Formula; Space group; Functional; Result
La2CuGe; P21/m; r2SCAN; "avg. Bader charge (La) 1.23 e; avg. Bader charge (Cu) -0.94 e; avg. Bader charge (Ge) -1.51 e"
NaUZrSe4; Imma; r²SCAN+rVV10; theoretical electronic band gap 0.00 eV
Nb3Rh; Fm-3m; r2SCAN; "lightness (L*) 88; CIELAB a* -1; CIE b* 4; CIELAB chroma C* 4"
Ni3CuGa2; P-3m1; r2SCAN; "hyperbolic window width 0.00 eV; average interband dielectric loss factor ε″ over the 800–2500 nm band 16"
La2Cu4AuSi3; P-4m2; r2SCAN; "shortest Cu–Si bond length 2.36 angstrom; shortest Cu–Au bond length 2.51 angstrom; shortest La–Cu bond length 3.19 angstrom"
ThSe3; P21/m; r²SCAN+rVV10; "effective mass of electrons in the layer plane 0.33 m_e; electron density-of-states effective mass 1.3 m_e; conduction-band effective DOS at room temperature 3.7e+19 per cm³; energy separation to the next conduction band 0.21 eV; effective mass (holes) 2.6 m_e; hole mass mh along the layers 1.9 m_e"
BaCa2Mg3; P4/mmm; r2SCAN; product of resistivity and electron mean free path along the least favourable axis 24.5 ×10⁻¹⁶ Ω m²
MgPd3Au2; Cmmm; r2SCAN; "imaginary part of the interband dielectric function at 0.5 eV 51; imaginary part of the interband dielectric function at 0.75 eV 37; imaginary part of the interband dielectric function at 1 eV 33; imaginary part of the interband dielectric function at 1.25 eV 25; imaginary part of the interband dielectric function at 1.5 eV 21; imaginary part of the interband dielectric function at 2 eV 17"
ScMnCu4Al2; P4/mmm; r2SCAN; "occupation n_3d per Sc atom 2.1; mean energy of the filled scandium 3d states measured from the Fermi level -2.34 eV; occupation n_3d per Mn atom 5.6; mean energy of the filled manganese 3d states measured from the Fermi level -3.06 eV; occupation n_3d per Cu atom 9.7; mean energy of the filled copper 3d states measured from the Fermi level -3.57 eV"
C14H26NiO6; P-1; r²SCAN+rVV10; "occupation n_3d per Ni atom 8.2; barycentre of the filled part of the Ni 3d band referenced to the valence band edge Ev -1.53 eV; occupation n_1s per H atom 0.6; barycentre of the filled part of the H 1s band referenced to the valence band edge Ev -5.86 eV; occupation n_2p per C atom 2.8; barycentre of the filled part of the C 2p band referenced to the valence band edge Ev -5.68 eV"
InCrO4Cl; C2/m; r2SCAN; "occupation n_3p per Cl atom 5.3; barycentre of the filled part of the Cl 3p band referenced to the valence band edge Ev -1.27 eV; occupation n_2p per O atom 4.7; barycentre of the filled part of the O 2p band referenced to the valence band edge Ev -2.15 eV"
Cu2NiGeO4; P2/m; r²SCAN+U; "Pugh ratio (K/G) 2.57; P-wave velocity VP 6.45 km s⁻¹; shear sound velocity 3.27 km s⁻¹; vm 3.66 km s⁻¹; Debye temperature θD 493 K; theoretical minimum κL 1.5 W m-1 K-1"